DFT results

formula  case  method  remark  XPS chemical shift of Zn 2p3/2 from the substrate component [eV]
hydroxylated (0001) surface of wurtzite ZnO with 5.6 bridging OH groups per nm²  surface Zn atom (bonded to 3 O, and to C of the adsorbate; 1.0 Å below the adsorbate-free surface's top heavy atom) beside reacted AlEt3 (split into C4H10Al (on O) and C2H5 (on Zn)), surface coverage 0.92 nm⁻²  HSE06 ΔSCF on r2SCAN+rVV10 geometries  its lab check passed, but had no case like this; the slab has an unscreened polarization field; the slab's own field lowers the top's lines by roughly 0.2 eV against the substrate's; other products may be lower  -0.36